Computed values

film of Cs (110) on cubic GaN (110) by r2SCAN+rVV10 with HSE06 band edges (remark: this method failed a lab check: a barrier's change between two metals on one substrate) => n-type SBH 0.0789 eV, p-type SBH 2.92 eV [observed: Cs on GaN: Schottky barrier for electrons 0.14 eV (n-type, Ga flux and anneal, I-V), Schottky barrier for holes 3.2 eV (single crystal, (0001) face, photoemission spectroscopy)]
Ag (001) on YTaO4 (−111) (M′-fergusonite type) by r2SCAN+rVV10 => interface spacing 2.18 Å
Im-3m Cr(110) on F-43m ZnSe(110) by r2SCAN+rVV10 with HSE06 band edges (remark: this method failed a lab check: a barrier's change between two metals on one substrate) => n-type SBH -0.0162 eV, p-type SBH 2.36 eV [observed: Cr on ZnSe: Schottky barrier for electrons 1.26 eV (Cr/Au contact, vapour-phase-grown ZnSe)]
a-SiO2 with a HfRh overlayer by r2SCAN with HSE06 band edges (remark: a learned potential made the glass; doubtful) => p-type SBH 5.17 eV
TiN (100)/BaMgF4 (010) interface by r2SCAN+rVV10 => shortest interfacial contact distance 2.20 Å, interface dipole potential step ΔV 0.886 eV
Li (100)/Ni5Ge3 (110) interface by r2SCAN+rVV10 => work of separation 2.48 J/m², shortest interfacial contact distance 2.42 Å, ΔΦ (film relative to the substrate) -1.61 eV
RbYS2 (10-14)/LiZnP (110) interface by r2SCAN+rVV10 => work of separation 0.748 J/m², shortest interfacial contact distance 2.37 Å, interface dipole potential step ΔV -0.919 eV
InGaSb2 (001) [zincblende (100)]/SiS2 (010) interface by r2SCAN+rVV10 with HSE06 band edges => valence-band offset (film minus the substrate) 2.77 eV, conduction-band offset (film minus the substrate) -0.991 eV